Calculated properties

amorphous HfO2 with 6.7 OH per 100 Å² of surface, reaction HfCl4 → HfCl3* + Cl* at a full inhibitor layer of methanethiol (bound by MeSH + OH* → CH3S* + H2O; 3.3 per nm²), less one molecule per cell,, cell footprint 1.19 nm² | r2SCAN+rVV10 (remark: one patch of a glass that a learned potential made) | reacting Hf···O separation at the transition state: 2.22 Å | smaller reactive Cl-Hf separation at the transition state: 2.67 Å | longer active Cl-Hf distance in the transition state: 3.31 Å
TiN(111), with a full layer of O in the places of the next N, and H on one O in three, carrying the product of O-H* + Ru(dmbd)(CO)3 → O-Ru(CO)3(dmbd·H)*, reaction Ru(CO)3(dmbd·H)* + H2 → RuH(CO)3(dmbd·H)* + H* (with that H on an atom that held the fragment), cell footprint 0.93 nm² | r2SCAN+rVV10 | newly formed H-O bond length in the product: 0.99 Å | newly formed Ru-H bond length in the product: 1.67 Å
Cl-covered α-cristobalite SiO2(101) (Cl coverage 4.9 nm⁻²), reaction Cl* + Hf(MeCp)2Me(OMe) → Me* + Hf(MeCp)2Cl(OMe) (Hf(MeCp)2Me(OMe) = methoxo(methyl)bis(methylcyclopentadienyl)hafnium), surface cell area 1.63 nm², p = 10 Pa | transition-state theory on r2SCAN+rVV10 (remark: this method missed its lab check on sticking probabilities; a higher saddle may lie on the way; with estimated vibrations) | log10 of the attempt frequency for reaction from the adsorbed state in s⁻¹ at 250 °C: 9.4 | common logarithm of the forward reaction rate coefficient (per second, from the adsorbed state) at 250 °C: -1.6
bare W(110) surface, reaction [C6H5N]H* + MoO2(acac)2 → [C6H5N]MoO2(acac)* + Hacac (MoO2(acac)2 = bis(acetylacetonato)dioxomolybdenum) at a full inhibitor layer of aniline (bound by aniline → C6H6N* + ½ H2; 2.7 per nm²), cell footprint 1.48 nm² | optB88-vdW//r2SCAN+rVV10 (remark: not checked against measurements) | reaction energy with the products still adsorbed, referenced to the separated reactants: -1.87 eV | ΔE, separated reactants → separated products: -1.33 eV
bare Ru(0001) surface, reaction Ru(EtCp)2 → C14H17Ru* + H* (by C-H scission; Ru(EtCp)2 = bis(ethylcyclopentadienyl)ruthenium) at a full inhibitor layer of butyltrihydroxysilane (bound by Si(nBu)(OH)3 → SiC4H11O3* + ½ H2; 5.1 per nm²), surface cell area 1.57 nm², p = 10 Pa | transition-state theory on r2SCAN+rVV10 (remark: not checked against measurements; from a constrained structure, not a true saddle; the final products' energy is unknown; with estimated vibrations) | lg(r_net / s⁻¹) per site, competing pathways excluded, T = 150 °C: -49.3 | lg(r_net / s⁻¹) per site, competing pathways excluded, T = 250 °C: -40.2 | lg(r_net / s⁻¹) per site, competing pathways excluded, T = 350 °C: -33.9
bare Cu(111) surface, reaction [C4H7O2]* + HfCl4 → Cl* + [C4H7O2]HfCl3* at a full inhibitor layer of butanoic acid (bound by nPrCOOH → C4H7O2* + ½ H2; 6.1 per nm²), less one molecule per cell,, cell footprint 1.48 nm² | r2SCAN+rVV10 (remark: not checked against measurements; the top may be a constrained point on the way into the layer) | apparent barrier (transition state vs. separated reactants): 0.31 eV
amorphous Al2O3 (7.2 OH/nm²) after O-H* + RuCp2 → O-Ru(C5H5)* + CpH, reaction Ru(C5H5)* + H2 → RuH(C5H5)* + H* (with that H on an atom that held the fragment), cell footprint 1.11 nm² | ωB97M-V//r2SCAN+rVV10 (remark: not checked against measurements; one patch of a glass that a learned potential made; the slab has a lower form) | apparent barrier (transition state vs. separated reactants): 0.92 eV | reaction energy with the products still adsorbed, referenced to the separated reactants: 0.10 eV